Within r²SCAN+rVV10, the cubic Nb(110)/trigonal TiTe2(0001) interface is found to have a work per unit area to separate the interface into two free surfaces of 1.87 J/m^2, a minimum interfacial distance of 2.77 Å and a Φ(Nb) − Φ(TiTe2) of -0.355 eV.

Pd(111) on LiCl(110) (rock salt structure) was studied in r²SCAN+rVV10 with HSE06 band edges, where its n-type SBH equals 4.32 eV.

yttrium pyrogermanate (Y2Ge2O7) (P2_1/c, No. 14) was studied in a fit to the RPA's screening (on r²SCAN's bands), where its inverse screening length equals 1.38 Å⁻¹.

the hexagonal Pd2Ge(10-10)/triclinic HfZrO4(101) [baddeleyite (-101)] interface was studied in r²SCAN+rVV10, where its minimum interfacial distance equals 1.83 Å and its dipole-induced potential shift at the interface equals 0.740 eV.